Calculated properties

Within r2SCAN+D3(BJ)-ATM, Cu2 O2 Sc1 Se2 Y1 [P4mm, #99] is found to have a static relative permittivity of 26.
Cs2GeF4Br2 [I4/mmm] was studied in GGA-PBEsol, where its static relative permittivity equals 5.
strontium selenogallate [I422, #97] was studied in r2SCAN+D4, where its static relative permittivity equals 10.
Within GGA-PBEsol, sodium calcium lanthanum bromide (NaCaLaBr6) [P3, #143] ((11-20)-plane biaxial strain: -2.25%, cell clamped out of plane) is found to have a static relative permittivity of 10.
Within GGA-PBEsol, F6 Ge1 Li1 Rb1 [P312, #149] is found to have a static relative permittivity of 5.
Within GGA-PBEsol, Rh2O3(II)-type gallium oxide (+1% isotropic strain within the (100) plane) is found to have a static relative permittivity of 17. Experimentally, unstrained Ga2O3 (β, monoclinic, C2/m) has a static permittivity of 10.
Within r2SCAN+D3(BJ)-ATM, Ba3 Br5 Cl1 [Amm2, #38] is found to have a static relative permittivity of 13.
Within GGA-PBEsol, H2 Rb1 Si1 [C2, #5] is found to have a static relative permittivity of 6.
FrK2F3 [P-3m1] was studied in GGA-PBEsol, where its static relative permittivity equals 8.
wurtzite gallium phosphide [P63mc, #186] ((11-20)-plane biaxial strain: +1.5%, cell clamped out of plane) was studied in GGA-PBEsol (remark: doubtful), where its static relative permittivity equals 13. As measured, unstrained GaP (zincblende, F-43m) has a static permittivity of 11.1 (298 K).
Within r2SCAN+D3(BJ), Ge1 Hf2 O8 Si1 [I-4m2, #119] is found to have a static relative permittivity of 13.
Within r²SCAN, Br2 I4 In1 Na2 Sc1 [P-1, #2] is found to have a static relative permittivity of 12.
LaScTa2O8 [C2] (-1% biaxial strain in the (100) plane) was studied in r²SCAN, where its static relative permittivity equals 30.
reidite-type hafnium silicate was studied in r²SCAN, where its static relative permittivity equals 14. When HfSiO4 (amorphous) is measured, the static permittivity is 15.
Within GGA-PBEsol, Ba2NaAuO4 [P4/mmm] is found to have a static relative permittivity of 16.
Within GGA-PBEsol, Zn2HfO4 [Imma] is found to have a static relative permittivity of 18.
Ac1 Rb2 S3 Te1 Y1 [Pm, #6] was studied in GGA-PBEsol, where its static relative permittivity equals 14.
calcium tin oxide (Ca2Sn3O8) [C2/m, #12] (+1% strain applied along the [010] axis) was studied in r²SCAN, where its static relative permittivity equals 9.
Within GGA-PBEsol, Br1 S4 Sb2 Sc1 [C2/m, #12] is found to have a static relative permittivity of 41.
Be2 Cd2 S3 Se1 [Amm2, #38] (P = 7.5 GPa) was studied in GGA-PBEsol, where its static relative permittivity equals 9.
Ac1 Br2 I1 [Cmcm, #63] was studied in r²SCAN, where its static relative permittivity equals 10.
Within r²SCAN, B2 C2 Mg1 [Pnnm, #58] (applied [010]–[001] shear of +3.6%) is found to have a static relative permittivity of 12.
As1 Be2 K2 P1 [P-6m2, #187] was studied in GGA-PBEsol (remark: doubtful), where its static relative permittivity equals 10.
Within GGA-PBEsol, rock-salt NaCl [Fm-3m] (+2.4% biaxial strain in the (110) plane) is found to have a static relative permittivity of 7. As measured, unstrained NaCl (rock-salt, Fm-3m) has a static permittivity of 5.62.